DFT results

Sn2ZnO3 (C2/m); WC; hole effective mass (harmonic mean over directions) 0.802 mₑ
Cd3Br4Cl2 (P-1), (100)-plane biaxial strain: -3.6%; DFT-r2SCAN (remark: doubtful); hole effective mass (harmonic mean over directions) 1.184 mₑ
In2PO5 (P-1), (001)-plane biaxial strain: -1.5%; DFT-PBE (remark: doubtful); hole effective mass (harmonic mean over directions) 2.453 mₑ
ordered PbSe0.5Te0.5 (R-3m); DFT-PBE (remark: doubtful); hole effective mass (harmonic mean over directions) 0.132 mₑ
Si2SnGeO8 (Cmm2); TPSS; hole effective mass (harmonic mean over directions) 1.370 mₑ
Tl2TeCl6 (Fm-3m), uniaxial strain ε = -1% along [001]; GLLB-SC; hole effective mass (harmonic mean over directions) 2.564 mₑ
Sr3HfSn2O9 (Cmmm); DFT-r2SCAN (remark: doubtful); hole effective mass (harmonic mean over directions) 1.135 mₑ
Cd3ZnSeTe3 (R3m); SCAN; hole effective mass (harmonic mean over directions) 0.205 mₑ
SnMgS2 (P4mm); DFT (LDA); hole effective mass (harmonic mean over directions) 0.709 mₑ
InBAlN3 (Cm); DFT-PBE (remark: doubtful); hole effective mass (harmonic mean over directions) 1.212 mₑ
GeBiSbS4 (R3m), (0001)-plane biaxial strain: +2%; revTPSS (remark: doubtful: the gap is so narrow that the bands may be inverted); hole effective mass (harmonic mean over directions) 0.700 mₑ
HfGeSi2O8 (P3m1); DFT-PBEsol; hole effective mass (harmonic mean over directions) 2.003 mₑ
fluorite TiO2 (Fm-3m); DFT (LDA); hole effective mass (harmonic mean over directions) 0.577 mₑ [expt.: TiO2 (anatase, I41/amd): hole mass = 0.8 m_e]
Mg2ZrSiO6 (R3), at the lattice parameters of Mg2TiSiO6; r²SCAN+rVV10 (remark: doubtful); hole effective mass (harmonic mean over directions) 2.412 mₑ
ScAlNb2O8 (C222), +3.6% biaxial strain parallel to (010), zero out-of-plane strain; DFT-PBEsol (remark: doubtful); hole effective mass (harmonic mean over directions) 1.778 mₑ
MgZn2O3 (P63mc); DFT-r2SCAN; hole effective mass (harmonic mean over directions) 1.060 mₑ
Ba3Hf2TiO9 (P4/mmm); DFT-PBEsol (remark: doubtful); hole effective mass (harmonic mean over directions) 1.197 mₑ
Mg2Zn3S4Se (R3m), uniaxial strain ε = +1.5% along [11-20]; DFT-PBE; hole effective mass (harmonic mean over directions) 0.625 mₑ; strain-induced change in total energy 0.986 meV/atom; uniaxial normal stress (compression negative) 1.009 GPa
NaInO2 (R-3m), uniaxial strain ε = -1% along [11-20]; LAK (remark: doubtful); hole effective mass (harmonic mean over directions) 1.589 mₑ
LuTaO4 (P-4m2); DFT-PBEsol; hole effective mass (harmonic mean over directions) 1.392 mₑ
ScGe2SbSe5 (P3m1); r²SCAN+rVV10; hole effective mass (harmonic mean over directions) 0.468 mₑ
ZrPI, two-dimensional (2D) nanosheet, ε_biax = +1% in plane; DFT-PBE; hole effective mass (harmonic mean over directions) 0.351 mₑ
cubic SrTiO3, uniaxially strained by +2% along [001], zero transverse strain; DFT-PBE (remark: doubtful); hole effective mass (harmonic mean over directions) 1.225 mₑ
Sr2InVO6 (Fm-3m), +0.75% shear strain between [110] and [001]; PW91; hole effective mass (harmonic mean over directions) 1.233 mₑ
NaLiTaNbO6 (R3); DFT-PBEsol (remark: doubtful); hole effective mass (harmonic mean over directions) 2.215 mₑ
PbTiO2S (P4/mmm); GLLB-SC; hole effective mass (harmonic mean over directions) 0.168 mₑ
marcasite-type RuP2, uniaxial strain ε = +2% along [100]; DFT (LDA); hole effective mass (harmonic mean over directions) 0.250 mₑ; strain-induced change in total energy 6.057 meV/atom; uniaxial normal stress (compression negative) 6.826 GPa
ordered W0.5Mo0.5O2 (P-6m2), (0001)-plane biaxial strain: -3%; PBE+D3(BJ); hole effective mass (harmonic mean over directions) 0.555 mₑ; average in-plane normal stress (+ tensile, − compressive) -22.81 GPa
GaAl3P2Sb2 (P-4m2), (001)-plane biaxial strain: +3%; DFT-PBE; hole effective mass (harmonic mean over directions) 0.186 mₑ; strain-induced change in total energy 12.91 meV/atom; average in-plane normal stress (+ tensile, − compressive) 2.698 GPa
ordered Sn0.125Si0.875C (Pm); DFT-PBEsol; hole effective mass (harmonic mean over directions) 0.661 mₑ; arithmetic mean of the Voigt and Reuss shear moduli 163.6 GPa; E_VRH 388.9 GPa; ν_VRH 0.188; Vickers hardness (empirical model) 24.71 GPa
double perovskite Cs2NaYCl6; DFT (LDA) (remark: doubtful); hole effective mass (harmonic mean over directions) 1.505 mₑ
Mg2HfGeO6 (R3); DFT-PBE (remark: doubtful); hole effective mass (harmonic mean over directions) 1.753 mₑ